Simulation summary

- hexagonal La$_3$Pt$_{13}$B$_2$ (lanthanum platinum boride) (P6/mmm, no. 191): r2SCAN volume-specific absorption cross-section σ$_{abs}$/V of a small sphere in H₂O (400–700 nm) 14 μm²/μm³, volume-specific absorption cross-section σ$_{abs}$/V of a small sphere in H₂O (700–1350 nm) 3.5 μm²/μm³
- Pd7GeSb2 (I4/mmm): r2SCAN volume-specific absorption cross-section σ$_{abs}$/V of a small sphere in H₂O (400–700 nm) 19 μm²/μm³, volume-specific absorption cross-section σ$_{abs}$/V of a small sphere in H₂O (700–1350 nm) 4.2 μm²/μm³
- tetragonal Ca$_2$YMg$_3$ intermetallic (P4/mmm, no. 123): r2SCAN volume-specific absorption cross-section σ$_{abs}$/V of a small sphere in H₂O (400–700 nm) 28 μm²/μm³, volume-specific absorption cross-section σ$_{abs}$/V of a small sphere in H₂O (700–1350 nm) 8.1 μm²/μm³
- Sr2LaAl2O7 (I4/mmm): r2SCAN volume-specific absorption cross-section σ$_{abs}$/V of a small sphere in H₂O (400–700 nm) 3.2 μm²/μm³, volume-specific absorption cross-section σ$_{abs}$/V of a small sphere in H₂O (700–1350 nm) 14 μm²/μm³
- cubic La$_3$MgCo intermetallic (Pm$\bar{3}$m, no. 221): r2SCAN volume-specific absorption cross-section σ$_{abs}$/V of a small sphere in H₂O (400–700 nm) 21 μm²/μm³, volume-specific absorption cross-section σ$_{abs}$/V of a small sphere in H₂O (700–1350 nm) 6.4 μm²/μm³
- monoclinic CaYAuSe$_3$ (calcium yttrium gold selenide) (P2$_1$/m, no. 11): r2SCAN volume-specific absorption cross-section σ$_{abs}$/V of a small sphere in H₂O (400–700 nm) 4.4 μm²/μm³, volume-specific absorption cross-section σ$_{abs}$/V of a small sphere in H₂O (700–1350 nm) 1.5 μm²/μm³
- tetragonal BaAgAu$_2$In intermetallic (I$\bar{4}$m2, no. 119): r2SCAN volume-specific absorption cross-section σ$_{abs}$/V of a small sphere in H₂O (400–700 nm) 31 μm²/μm³, volume-specific absorption cross-section σ$_{abs}$/V of a small sphere in H₂O (700–1350 nm) 5.0 μm²/μm³
- ScTi4S8 (R-3m): r2SCAN volume-specific absorption cross-section σ$_{abs}$/V of a small sphere in H₂O (400–700 nm) 17 μm²/μm³, volume-specific absorption cross-section σ$_{abs}$/V of a small sphere in H₂O (700–1350 nm) 7.7 μm²/μm³
- tetragonal Zr$_4$MnIr$_3$ intermetallic (I4/mmm, no. 139): r2SCAN volume-specific absorption cross-section σ$_{abs}$/V of a small sphere in H₂O (400–700 nm) 17 μm²/μm³, volume-specific absorption cross-section σ$_{abs}$/V of a small sphere in H₂O (700–1350 nm) 4.8 μm²/μm³
- La3Co2Al3 (C2/m): r2SCAN volume-specific absorption cross-section σ$_{abs}$/V of a small sphere in H₂O (400–700 nm) 14 μm²/μm³, volume-specific absorption cross-section σ$_{abs}$/V of a small sphere in H₂O (700–1350 nm) 5.1 μm²/μm³
- Sr₂HfRuO₆ (Fm3̄m): r2SCAN volume-specific absorption cross-section σ$_{abs}$/V of a small sphere in H₂O (400–700 nm) 1.2 μm²/μm³, volume-specific absorption cross-section σ$_{abs}$/V of a small sphere in H₂O (700–1350 nm) 4.1 μm²/μm³
- Ta4Rh5Ir4 (I4/m): r2SCAN volume-specific absorption cross-section σ$_{abs}$/V of a small sphere in H₂O (400–700 nm) 8.1 μm²/μm³, volume-specific absorption cross-section σ$_{abs}$/V of a small sphere in H₂O (700–1350 nm) 3.5 μm²/μm³
- Hf6ZnAl (P4/mmm): r2SCAN volume-specific absorption cross-section σ$_{abs}$/V of a small sphere in H₂O (400–700 nm) 14 μm²/μm³, volume-specific absorption cross-section σ$_{abs}$/V of a small sphere in H₂O (700–1350 nm) 3.8 μm²/μm³
- orthorhombic MgPd$_5$Zn$_6$ intermetallic (Immm, no. 71): r2SCAN volume-specific absorption cross-section σ$_{abs}$/V of a small sphere in H₂O (400–700 nm) 29 μm²/μm³, volume-specific absorption cross-section σ$_{abs}$/V of a small sphere in H₂O (700–1350 nm) 3.0 μm²/μm³
- SrAuGe (P63/mmc): r2SCAN volume-specific absorption cross-section σ$_{abs}$/V of a small sphere in H₂O (400–700 nm) 32 μm²/μm³, volume-specific absorption cross-section σ$_{abs}$/V of a small sphere in H₂O (700–1350 nm) 6.1 μm²/μm³
- BaNi2Zn (R-3m): r2SCAN volume-specific absorption cross-section σ$_{abs}$/V of a small sphere in H₂O (400–700 nm) 20 μm²/μm³, volume-specific absorption cross-section σ$_{abs}$/V of a small sphere in H₂O (700–1350 nm) 6.2 μm²/μm³
- epsilon-Cu$_3$Sb: r2SCAN volume-specific absorption cross-section σ$_{abs}$/V of a small sphere in H₂O (400–700 nm) 12 μm²/μm³, volume-specific absorption cross-section σ$_{abs}$/V of a small sphere in H₂O (700–1350 nm) 4.0 μm²/μm³
- rhombohedral Cu$_6$AgZn$_{12}$ intermetallic (R$\bar{3}$, no. 148): r2SCAN volume-specific absorption cross-section σ$_{abs}$/V of a small sphere in H₂O (400–700 nm) 13 μm²/μm³, volume-specific absorption cross-section σ$_{abs}$/V of a small sphere in H₂O (700–1350 nm) 2.8 μm²/μm³
- orthorhombic TiFePd$_4$ intermetallic (Cmmm, no. 65): r2SCAN volume-specific absorption cross-section σ$_{abs}$/V of a small sphere in H₂O (400–700 nm) 10 μm²/μm³, volume-specific absorption cross-section σ$_{abs}$/V of a small sphere in H₂O (700–1350 nm) 4.3 μm²/μm³
- D023-Al$_3$V (I4/mmm, no. 139): r2SCAN volume-specific absorption cross-section σ$_{abs}$/V of a small sphere in H₂O (400–700 nm) 11 μm²/μm³, volume-specific absorption cross-section σ$_{abs}$/V of a small sphere in H₂O (700–1350 nm) 4.9 μm²/μm³
- cubic Fe$_2$BeP (iron beryllium phosphide) (Fm$\bar{3}$m, no. 225): r2SCAN volume-specific absorption cross-section σ$_{abs}$/V of a small sphere in H₂O (400–700 nm) 12 μm²/μm³, volume-specific absorption cross-section σ$_{abs}$/V of a small sphere in H₂O (700–1350 nm) 9.3 μm²/μm³
- orthorhombic Nb$_6$Mn$_5$Ru intermetallic (Immm, no. 71): r2SCAN volume-specific absorption cross-section σ$_{abs}$/V of a small sphere in H₂O (400–700 nm) 7.1 μm²/μm³, volume-specific absorption cross-section σ$_{abs}$/V of a small sphere in H₂O (700–1350 nm) 2.5 μm²/μm³
- monoclinic Rb$_2$LaThS$_4$ (rubidium lanthanum thorium sulfide) (P2/m, no. 10): r2SCAN+rVV10 volume-specific absorption cross-section σ$_{abs}$/V of a small sphere in H₂O (400–700 nm) 3.6 μm²/μm³, volume-specific absorption cross-section σ$_{abs}$/V of a small sphere in H₂O (700–1350 nm) 7.6 μm²/μm³
- tetragonal CaHfRh$_2$ intermetallic (P4/mmm, no. 123): r2SCAN volume-specific absorption cross-section σ$_{abs}$/V of a small sphere in H₂O (400–700 nm) 24 μm²/μm³, volume-specific absorption cross-section σ$_{abs}$/V of a small sphere in H₂O (700–1350 nm) 6.7 μm²/μm³
- orthorhombic Sr$_3$Pd$_2$Sn$_9$ intermetallic (Immm, no. 71): r2SCAN volume-specific absorption cross-section σ$_{abs}$/V of a small sphere in H₂O (400–700 nm) 15 μm²/μm³, volume-specific absorption cross-section σ$_{abs}$/V of a small sphere in H₂O (700–1350 nm) 4.7 μm²/μm³
- hexagonal YScPt$_4$Al$_2$ intermetallic (P$\bar{6}$m2, no. 187): r2SCAN volume-specific absorption cross-section σ$_{abs}$/V of a small sphere in H₂O (400–700 nm) 19 μm²/μm³, volume-specific absorption cross-section σ$_{abs}$/V of a small sphere in H₂O (700–1350 nm) 6.1 μm²/μm³
- monoclinic Ca$_2$LaRuC$_4$ (calcium lanthanum ruthenium carbide) (C2/m, no. 12): r2SCAN volume-specific absorption cross-section σ$_{abs}$/V of a small sphere in H₂O (400–700 nm) 16 μm²/μm³, volume-specific absorption cross-section σ$_{abs}$/V of a small sphere in H₂O (700–1350 nm) 7.2 μm²/μm³
- orthorhombic BaRhAl$_4$ intermetallic (Pmma, no. 51): r2SCAN volume-specific absorption cross-section σ$_{abs}$/V of a small sphere in H₂O (400–700 nm) 15 μm²/μm³, volume-specific absorption cross-section σ$_{abs}$/V of a small sphere in H₂O (700–1350 nm) 5.9 μm²/μm³
- tetragonal WPdPt$_{14}$ intermetallic (P4/mmm, no. 123): r2SCAN volume-specific absorption cross-section σ$_{abs}$/V of a small sphere in H₂O (400–700 nm) 9.8 μm²/μm³, volume-specific absorption cross-section σ$_{abs}$/V of a small sphere in H₂O (700–1350 nm) 2.1 μm²/μm³
- orthorhombic HfPdAg intermetallic (Cmcm, no. 63): r2SCAN volume-specific absorption cross-section σ$_{abs}$/V of a small sphere in H₂O (400–700 nm) 13 μm²/μm³, volume-specific absorption cross-section σ$_{abs}$/V of a small sphere in H₂O (700–1350 nm) 7.4 μm²/μm³
- tetragonal Pd$_4$La$_2$GeSb$_3$ (P$\bar{4}$m2, no. 115): r2SCAN volume-specific absorption cross-section σ$_{abs}$/V of a small sphere in H₂O (400–700 nm) 19 μm²/μm³, volume-specific absorption cross-section σ$_{abs}$/V of a small sphere in H₂O (700–1350 nm) 8.1 μm²/μm³
- trigonal LaYCu$_2$Ga$_2$ intermetallic (P$\bar{3}$m1, no. 164): r2SCAN volume-specific absorption cross-section σ$_{abs}$/V of a small sphere in H₂O (400–700 nm) 24 μm²/μm³, volume-specific absorption cross-section σ$_{abs}$/V of a small sphere in H₂O (700–1350 nm) 6.7 μm²/μm³